1. OsAl (space group Pm-3m), antisite disorder, long-range order parameter 0.75, where 1 is ordered and 0 random, begun with parallel moments: DFT-PBEsol (remark: relaxed without spin) shortest distance from Al to the nearest Al 2.53 Å, shortest distance from Al to the nearest Os 2.46 Å, shortest distance from Os to the nearest Os 2.49 Å
2. AlNi<sub>3</sub> (space group Pm-3m), anti-site disordering, degree of long-range order 0.00 on a scale from 0 (random) to 1 (ordered), ferromagnetic initial guess: DFT-PBEsol shortest distance from Al to the nearest Al 2.50 Å, shortest distance from Al to the nearest Ni 2.32 Å, shortest distance from Ni to the nearest Ni 2.39 Å